DFT results

formula	space group	method	cell volume per atom [A^3/atom]
C7H12NO5P	P-1	r²SCAN+rVV10	9
La5PdGe2	Pbam	r2SCAN meta-GGA	30
tetragonal Y₃Ag₂Al	P4/mmm, no. 123	r2SCAN meta-GGA	24
monoclinic Rh₂SnAs	P2₁/c, no. 14	r2SCAN meta-GGA	17
tetragonal Ta₂VPtN	P4/mmm, no. 123	r2SCAN meta-GGA	14
tetragonal VAu₃	P4/nmm, no. 129	r2SCAN meta-GGA	17
MnCm6Si2S14	P3	r2SCAN meta-GGA	22
rhombohedral Na₄PaPu₃S₈	R3̄m, no. 166	r2SCAN meta-GGA	24